{"formula": "SrSnGe", "sg": "P63/mmc", "xc": "DFT (r2SCAN)", "electronic density of states N(E_F) with SO coupling [per eV per atom]": 0.13}
{"formula": "Y4BeI5", "sg": "C2/m", "xc": "r2SCAN+rVV10", "electronic density of states N(E_F) with SO coupling [per eV per atom]": 0.31}
{"formula": "Y2CoIrAl", "sg": "Imm2", "xc": "DFT (r2SCAN)", "electronic density of states N(E_F) with SO coupling [per eV per atom]": 0.60, "cohesive energy with SOC [eV atom⁻¹]": 5.18}
{"formula": "CoIrSi", "sg": "Pnma, No. 62", "xc": "DFT (r2SCAN)", "electronic density of states N(E_F) with SO coupling [per eV per atom]": 0.47, "cohesive energy with SOC [eV atom⁻¹]": 5.67}
{"formula": "NaRa2IrO6", "sg": "Fm-3m, No. 225", "xc": "DFT (r2SCAN)", "electronic density of states N(E_F) with SO coupling [per eV per atom]": 0.42}
{"formula": "U2RuGa8", "sg": "P4/mmm, No. 123", "xc": "DFT (r2SCAN)", "electronic density of states N(E_F) with SO coupling [per eV per atom]": 0.38}
{"formula": "Ta4Ru", "sg": "I4/m, No. 87", "xc": "DFT (r2SCAN)", "electronic density of states N(E_F) with SO coupling [per eV per atom]": 0.57, "cohesive energy with SOC [eV atom⁻¹]": 7.49}
{"formula": "TaNb2Sn", "sg": "Ama2, No. 40", "xc": "DFT (r2SCAN)", "electronic density of states N(E_F) with SO coupling [per eV per atom]": 1.20}
{"formula": "Hf3Fe2Ru", "sg": "P4/mmm, No. 123", "xc": "DFT (r2SCAN)", "electronic density of states N(E_F) with SO coupling [per eV per atom]": 0.24, "cohesive energy with SOC [eV atom⁻¹]": 5.95}
{"formula": "ScRhPtGa", "sg": "I-4m2, No. 119", "xc": "DFT (r2SCAN)", "electronic density of states N(E_F) with SO coupling [per eV per atom]": 0.24}
{"formula": "Ta2NbMo", "sg": "Fm-3m, No. 225", "xc": "DFT (r2SCAN)", "electronic density of states N(E_F) with SO coupling [per eV per atom]": 1.08}
{"formula": "NiAuZn4", "sg": "C2/m, No. 12", "xc": "DFT (r2SCAN)", "electronic density of states N(E_F) with SO coupling [per eV per atom]": 0.33}
{"formula": "Au2Ga2Al", "sg": "P6_3/mmc, No. 194", "xc": "DFT (r2SCAN)", "electronic density of states N(E_F) with SO coupling [per eV per atom]": 0.26}
{"formula": "ThSnS", "sg": "P4/nmm, No. 129", "xc": "DFT (r2SCAN)", "electronic density of states N(E_F) with SO coupling [per eV per atom]": 0.34}
{"formula": "TaPdCu4", "sg": "F-43m, No. 216", "xc": "DFT (r2SCAN)", "electronic density of states N(E_F) with SO coupling [per eV per atom]": 0.66}
{"formula": "Pd9SnBi2", "sg": "P4/mmm", "xc": "DFT (r2SCAN)", "electronic density of states N(E_F) with SO coupling [per eV per atom]": 0.51}